Simulation summary

With HSE12s+SOC, we obtain for tetragonal Tc2Ca2Sr3BaO12 [P-4, tetragonal] (remark: doubtful: the run may have ended in a false, metastable or unconverged electronic or spin state) a computed bandgap of 0.00 eV.

Calculations on neutral magnesium on the iridium site in rhombohedral Cu3IrMg2 [R-3m, rhombohedral] (vs. pure elements, 24 atoms/cell) with DFT (PBEsol) yield a formation enthalpy of 0.95 eV.

With PET-MAD-S 1.6+D3(BJ) (machine-learned potential), we obtain for a sheet of rhombohedral La2SeF2Cl2 [R-3m, rhombohedral] (thickness 1 layer) a cleavage energy of 0.30 J/m².

With rigid-ion Morse (force field), we obtain for GeSiO4 [Cmmm] a V/N of 8.9 A^3/atom.

Calculations on a (010)-oriented surface of monoclinic SnCd3K2P4 [Cm, monoclinic] (film 4.3 angstroms in thickness) with DFT (r2SCAN) yield a computed bandgap of 1.20 eV.

With PET-OMAD-S (machine-learned potential), we obtain for the neutral tellurium vacancy (next to 3 Ta) in trigonal TaZrS2Te2 [P3m1, trigonal] (vs. pure elements, 24 atoms/cell) (remark: doubtful: it includes the strain energy of another functional's geometry) a formation enthalpy of 1.60 eV.

With DFT (r2SCAN), we obtain for monoclinic TaHfSb2 [P2_1, monoclinic] an electronic DOS in a window of about ±0.4 eV centered on the Fermi energy of 0.456 states/eV per atom, a Voigt–Reuss–Hill shear modulus of 66.05 GPa, a Young's modulus E in the Hill approximation of 170.5 GPa, an energy of mixing ΔE_mix (reference states: HfSb and TaSb, both in space group P213) of -6.161 meV atom⁻¹, a VRH Poisson's ratio of 0.290 and a polycrystalline longitudinal sound velocity of 4.318 km/s.

Calculations on a sheet of MnCoSe2 [P-4m2] (4 layers) with MVS yield an electronic DOS in a window of about ±0.2 eV centered on the Fermi energy of 0.739 states/eV per atom, a spin polarization P close to the Fermi level of -15.35 % and a maximum local spin moment of 3.880 μB.